DFT results

| Formula | Theory | net charge of the adsorbed species by Bader analysis [e] | ΔΦ_ads at an area of 1.35 nm² per adsorbate [eV] | Upper end of the adsorbate's harmonic vibrational spectrum [cm^-1] |
|---|---|---|---|---|
| CHC(O)NC/Ru(10-15) adsorption system | rev-vdW-DF2 | -1.46 | 0.01 | 2909 |